Crystal & System & Theory & Remark & Result \\
\hline
surface reaction NH$_2$N_ads → NHN_ads + H_ads on single-crystal Ir(100) & - & r2SCAN+rVV10//rev-vdW-DF2 & not checked against measurements & reaction energy (each species adsorbed separately) -0.75 eV \\
scission of surface-bound CCHCHCHCC into surface-bound CCHCHCHC and a carbon adatom on Rh(100) & - & rev-vdW-DF2 & not checked against measurements & reaction energy (each species adsorbed separately) -0.59 eV \\
phosphosilicate glass with one P to eight Si (modelled as Si32P4O74) & reaction P-O + CH3OH → P-OCH3 + H-O of one molecule with one P-O bond, at one 1.59 Å bond picked for a low transition state, with the attacked P bonded to 4 O, and the leaving O to 1 P and 1 Si at an angle of 136° to the bond & rev-vdW-DF2 on r2SCAN+rVV10 geometries & the same calculation in r2SCAN+rVV10 missed its lab check on reaction energies; the glass is a bond-switching model & reaction energy (from the free gas and the empty glass, negative if favourable) -0.74 eV \\
cyclo[C(O)CCHCH$_2$CHCCH$_2$CH$_2$]* → CCHCH$_2$CHCCH$_2$CH$_2$CO* on Pt(111) & - & optB88-vdW//rev-vdW-DF2 & not checked against measurements & reaction energy (each species adsorbed separately) -0.66 eV \\
GeSe$_2$ in non-crystalline form & reaction Se-Se + CH3OH → Se-OCH3 + H-Se of one molecule with one Se-Se bond, 3-bond average, typical sites & rev-vdW-DF2 on r2SCAN+rVV10 geometries & the same calculation in r2SCAN+rVV10 missed its lab check on reaction energies; a learned potential made the glass; at some sites it includes a lasting rearrangement of the glass & reaction energy (from the free gas and the empty glass, negative if favourable) 1.01 eV \\
CHCOH* → CHCO* + H* on Al/Ru-terminated RuAl(110) & - & r2SCAN+rVV10//rev-vdW-DF2 & not checked against measurements; the slab's lower magnetic state isn't used & reaction energy (each species adsorbed separately) -0.50 eV \\
the reaction Al(CH3)3* + CuI* → Al(CH3)3I* + Cu* on Al/Cu-terminated η2-CuAl(001) (axes b < c < a) & - & rev-vdW-DF2 & this method puts whole depositions too far uphill & reaction energy (each species adsorbed separately) 0.74 eV \\
CH$_3$CHCH$_2$* → CH$_3$CCH$_2$* + H* on Si/Ti-terminated Ti$_5$Si$_3$(0001) & - & r2SCAN+rVV10//rev-vdW-DF2 & not checked against measurements; run without spin, with rev-vdW-DF2's change with spin added; the program warned about an electronic state & reaction energy (each species adsorbed separately) -1.29 eV \\